Computed values

monolayer SnGeSeTe in the SnS structure (Ge, Se above, Sn, Te below), structural relaxation initialized in a polar state by r2SCAN+rVV10 (remark: not checked against measurements; another form is lower than the polar one) -> Sn–Se distance, CN(Sn) = 5 2.69 Å, min. Sn-Te bond length (Sn CN 5) 2.95 Å, max d(Sn-Te) for CN(Sn) = 5 3.38 Å, min. Ge-Se bond length (Ge CN 5) 2.65 Å, max d(Ge-Se) for CN(Ge) = 5 3.74 Å, Ge–Te distance, CN(Ge) = 5 2.73 Å